Calculated properties

| compound | symmetry | functional | remark | calculated bandgap [eV] | expt. |
|---|---|---|---|---|---|
| Sr₇Ag₂₄BeF₄₈ | Cm | HSE06 | - | 0.49 | - |
| TiNiPd₂ | P4/mmm | r2SCAN | - | 0.00 | - |
| Y2SiBr2 | P-3m1 | r²SCAN+D4 | - | 0.20 | - |
| Ba9La2S12 | C2/m | HSE06 | - | 3.16 | - |
| EuPd₁₅Se₃₂ | P1 | HSE06 | - | 0.62 | - |
| In₃AsSe₆ | P1̄ | HSE06+D3 | - | 0.99 | - |
| WO₃ | P6₃cm | r²SCAN+U | - | 2.47 | WO3 (monoclinic, P21/c): band gap 2.8 eV |
| MoSi₆PSe₈S₈ | P1 | HSE06 | - | 1.39 | - |
| Hf₃In₂C₂ | P3̄m1 | PBEsol | - | 0.00 | - |
| AlZrTaO6 | P321 | HSE06 | - | 5.43 | - |
| Mg15CdO16 | R-3m | HSE06 | - | 4.21 | - |
| Li₇AlNb₂O₁₀ | P1 | HSE06 | - | 5.01 | - |
| Ge₃Ta₄O₁₆ | I4̄3m | HSE06 | - | 6.01 | - |
| NiZnSi | Pnma | r2SCAN | - | 0.00 | - |
| Ho₂Ge₂O₇ | C2/m | r2SCAN | 4f levels left out | 4.70 | - |
| antiperovskite Co₃ZnN | - | r2SCAN | - | 0.00 | - |
| YInS2 | R-3m | DD-r²SCANH with spin-orbit coupling | - | 1.83 | - |
| Ca₃PoO₆ | R3̄ | HSE06 | - | 3.23 | - |
| La₂VO₅ | Pnma | HSE06 | - | 2.89 | - |
| Sr₁₆Zr₇PoO₃₂ | P1̄ | r²SCAN0 | - | 4.40 | - |
| Sr₃Al₂P₄ | C2/c | HSE06 | - | 1.97 | - |
| BaCu₂O₄ | P2/m | HSE06 | - | 2.76 | - |
| Ca₆SnTe₇F₄₂ | R3 | r2SCAN | - | 4.50 | - |
| NaNb₈In | P4mm | r²SCAN+rVV10 | - | 0.00 | - |